Simulation summary

compound	symmetry	case	theory	remark	result	lab value
Sc₂S₃	Fddd, no. 70	Sc-site Pt (site 1 of 2), site fraction 1/16	DFT-HSE06	-	calculated largest E_g near the Fermi energy 0.924 eV; calculated occupied-unoccupied gap 0.924 eV; total magnetization of the cell 1 Bohr magnetons; largest single-site spin moment (m_max) 0.449 Bohr magnetons	undoped Sc2S3 (Fddd): band gap 2.8 eV
Cu₃Ni₃Sc₂	R32, no. 155	-	PBEsol+DMFT	-	largest long-lived d-shell local moment in the paramagnetic state 0.052 Bohr magnetons; max. d-shell μ_inst 0.977 Bohr magnetons; m*/m_band 1.163	-
ZnNiHfMg	F4̄3m, no. 216	-	DFT-PBEsol	-	wavenumber of the lowest-lying optical phonon at the Brillouin zone centre (negative if imaginary) 119.6 cm-1	-
Mg9In2Sn	P4/mmm	Cd substituting for Mg (site 1 of 4), 1 in 36	BEEF-vdW	-	electronic density of states near the Fermi level (within about 0.4 eV) 0.408 states/eV per atom	-
CuIr	-	film with its surfaces parallel to the (110) planes, approximately 8 Å in thickness, {110}-oriented with respect to the parent tetragonal axes	DFT (LDA)	-	electronic density of states near the Fermi level (within about 0.2 eV) 1.111 states/eV per atom	-
Cu9Al2In	Immm	-	DFT-PBEsol	-	ΔE_f -0.11 eV/atom	-
Ni₂PtMn	P4/mmm, no. 123	neutral O in an interstitial position, 32-site supercell, all Δμ = 0 relative to the elemental phases	N12	doubtful: it includes the strain energy of another functional's geometry	defect formation energy -0.88 eV	-
Y4CuSn8	Pmm2	La substituting for Y (site 2 of 4), 1 in 8	DFT-HSE06	-	ΔE_sub -0.08 eV	-
TiIrPdCu	F-43m	-	DFT-r2SCAN	-	cell length a 6.067 Å; ρ 12.20 g/cm^3; mean distance to the closest neighbouring atom 2.627 Å; minimum nearest-neighbour distance 2.627 Å	-
La4Au2Ag3	P-3m1	(11-20) surface, 10.2 Å film	MS-PBEl	doubtful: it includes the strain energy of another functional's geometry	surface formation energy 0.80 J m-2	-
Mo₆Ta	R3̄, no. 148	(112̄0) surface plane, t_film = 17.6 Å	DFT-r2SCAN	-	mean distance to the closest neighbouring atom 2.661 Å; slab thickness between the outermost nuclei 16.58 Å; minimum nearest-neighbour distance 2.594 Å	-
ordered Sn₀.₁₂₅Ge₀.₈₇₅Se₀.₈₇₅Te₀.₁₂₅	Pmm2, no. 25	neutral Sn-on-Ge antisite defect (site 4 of 5), 32-site supercell, all Δμ = 0 relative to the elemental phases	DFT (LDA)	doubtful: it includes the strain energy of another functional's geometry	defect formation energy -0.30 eV	-
SnAg₂LaGe	I4mm, no. 107	Ge-site Al, site fraction 1/5	DFT-r2SCAN	-	cell length a 4.465 Å; lattice parameter c 11.43 Å; average nearest-neighbor distance at the 5-coordinate dopant site 2.597 Å; relative change in volume per atom -0.003 %	-
InZnNO	Pca2₁, no. 29	neutral In-on-Zn antisite defect, 32-site supercell, all Δμ = 0 relative to the elemental phases	r²SCAN+D3(BJ)	-	defect formation energy 0.67 eV	-
RhIr₅	Amm2, no. 38	Rh-site Ag, site fraction 1/6	DFT (LDA)	-	electronic density of states near the Fermi level (within about 0.4 eV) 1.249 states/eV per atom	-
rutile MgF2	P42/mnm	(110) surface, 9.8 Å film	DFT-HSE06	-	calculated E_g 8.13 eV	bulk MgF2 (P42/mnm): band gap 12.2 eV
AlZn₅Cu₆	Cmmm, no. 65	(010) surface plane, t_film = 6.3 Å	DFT-HSE06	-	calculated E_g 0.00 eV	-
ordered Cs₀.₅Rb₀.₅Ag₃Se₂	Cm, no. 8	-	MS-B86bl	-	average electron effective mass 0.14 m_0	-
SnTeS₄	-	Sn-site Ta in a sheet, site fraction 1/12	DFT-PBEsol	-	total magnetization of the cell 1 Bohr magnetons; largest single-site spin moment (m_max) 0.220 Bohr magnetons	-
Nb5TiC6	C2/m	-	DFT-PBEsol	-	atomic volume 10.8 Å3/atom	-
InIr₂Ti₂	P4/mbm, no. 127	neutral In-on-Ir antisite defect, 40-site supercell, all Δμ = 0 relative to the elemental phases	r²SCAN+SOC	-	defect formation energy 1.55 eV	-
LaRhPdIn2	P4/nmm	(100) surface, 9.1 Å film	r²SCAN+rVV10	-	WF 3.87 eV	-
SnLiAs	R3̄m, no. 166	(101̄1) surface plane, t_film = 10.8 Å	DFT-PBEsol	-	EA 3.27 eV	-
Pb₇S₅Se₂	P1̄, no. 2	-	r²SCAN+SOC	-	calculated occupied-unoccupied gap 0.162 eV	-
SnMnTl₂Cl₆	R3̄, no. 148	-	DFT (LDA)	not the ground state	total magnetic moment per atom 0.50 μB/atom	-
CuAgMg	P4/nmm, no. 129	(001) surface plane, t_film = 10.0 Å	DFT (LDA)	-	electronic density of states near the Fermi level (within about 0.2 eV) 0.368 states/eV per atom	-
ordered Mg₀.₂Cd₀.₈S₀.₆Te₀.₃Se₀.₁	Pm, no. 6	-	DFT-r2SCAN	-	atomic volume 28.1 Å3/atom	-
SnFe₅	C2/m, no. 12	(010) surface plane, t_film = 8.2 Å	DFT-r2SCAN	-	WF 4.51 eV	-
VHf₃S₄Se₄	Pm, no. 6	-	r²SCAN+D3(BJ)	-	total magnetic moment per atom 0.09 μB/atom	-
ScZrS	P4/nmm	In substituting for Sc, 1 in 8	DFT-r2SCAN	-	electronic density of states near the Fermi level (within about 0.4 eV) 0.705 states/eV per atom	-
SnPdSe₂	R3̄m, no. 166	(112̄0) surface plane, t_film = 5.9 Å	DFT-r2SCAN	-	WF 4.71 eV	-
PbSr₂	Pnma, no. 62	(001) surface plane, t_film = 10.1 Å	HISS	-	calculated E_g 0.25 eV	-